With r²SCAN, we obtain for Ru$_{2}$CuNi (space group P4mm) a resistivity–mean free path product in the basal plane of 4.919 10⁻¹⁶ Ω m² and a product of resistivity and electron mean free path along the c direction of 8.784 10⁻¹⁶ Ω m².

With PBEsol, we obtain for MgTiCuPt (space group I$\bar{4}$m2) (keeping the MgTiIrPt lattice) a resistivity–mean free path product in the basal plane of 11.37 10⁻¹⁶ Ω m² and a product of resistivity and electron mean free path along the c direction of 16.02 10⁻¹⁶ Ω m².

With PBEsol, we obtain for Pd$_{2}$AgSn$_{2}$ (space group P3m1) a resistivity–mean free path product in the basal plane of 13.30 10⁻¹⁶ Ω m², a product of resistivity and electron mean free path along the c direction of 22.88 10⁻¹⁶ Ω m², a VRH Poisson's ratio of 0.369, a longitudinal sound speed in the polycrystalline material of 4.103 km s⁻¹, a v$_{t}$ (polycrystal) of 1.872 km s⁻¹ and a Debye temperature from elastic constants of 235.2 K.

With PBEsol, we obtain for La$_{3}$As$_{2}$S (space group P$\bar{3}$m1) a resistivity–mean free path product in the basal plane of 23.93 10⁻¹⁶ Ω m², a product of resistivity and electron mean free path along the c direction of 27.41 10⁻¹⁶ Ω m², a VRH Poisson's ratio of 0.260, a longitudinal sound speed in the polycrystalline material of 4.700 km s⁻¹, a v$_{t}$ (polycrystal) of 2.676 km s⁻¹ and a Debye temperature from elastic constants of 294.5 K.

Calculations on HfTi$_{2}$ (space group P$\bar{6}$m2) with AM05 yield a resistivity–mean free path product in the basal plane of 11.41 10⁻¹⁶ Ω m² and a product of resistivity and electron mean free path along the c direction of 11.74 10⁻¹⁶ Ω m².

With r²SCAN, we obtain for TiIn$_{3}$ (space group I4/mmm) a resistivity–mean free path product in the basal plane of 17.04 10⁻¹⁶ Ω m² and a product of resistivity and electron mean free path along the c direction of 18.12 10⁻¹⁶ Ω m².

With PBEsol, we obtain for Hf2NbAl (space group P4/mmm) (on the lattice of Hf2ZrAl) a resistivity–mean free path product in the basal plane of 12.93 10⁻¹⁶ Ω m² and a product of resistivity and electron mean free path along the c direction of 8.873 10⁻¹⁶ Ω m².

Calculations on SrCa2AgN (space group P4/mmm) with PBEsol yield a resistivity–mean free path product in the basal plane of 21.61 10⁻¹⁶ Ω m², a product of resistivity and electron mean free path along the c direction of 20.74 10⁻¹⁶ Ω m², a VRH Poisson's ratio of 0.256, a longitudinal sound speed in the polycrystalline material of 4.646 km s⁻¹, a v$_{t}$ (polycrystal) of 2.662 km s⁻¹ and a Debye temperature from elastic constants of 305.1 K.

With r²SCAN, we obtain for HfVW (space group P3m1) a resistivity–mean free path product in the basal plane of 12.19 10⁻¹⁶ Ω m² and a product of resistivity and electron mean free path along the c direction of 6.112 10⁻¹⁶ Ω m².

Calculations on BaNiSn$_{2}$ (space group R$\bar{3}$m) (keeping the BaPdSn$_{2}$ lattice) with r²SCAN yield a resistivity–mean free path product in the basal plane of 19.70 10⁻¹⁶ Ω m² and a product of resistivity and electron mean free path along the c direction of 43.47 10⁻¹⁶ Ω m².

With r²SCAN, we obtain for HfTiNbSn (space group P4mm) a resistivity–mean free path product in the basal plane of 14.03 10⁻¹⁶ Ω m² and a product of resistivity and electron mean free path along the c direction of 15.07 10⁻¹⁶ Ω m².

Calculations on Ta$_{3}$In (space group P4/mmm) with r²SCAN yield a resistivity–mean free path product in the basal plane of 14.56 10⁻¹⁶ Ω m² and a product of resistivity and electron mean free path along the c direction of 25.37 10⁻¹⁶ Ω m².